crystal  space group  system  theory  result
InGaSSe  P-6m2  -  PBE+D3(BJ)  bulk modulus 30 GPa
aurous bromide (AuBr)  -  nanosheet  DFT (PBE)  calculated band gap 0.31 eV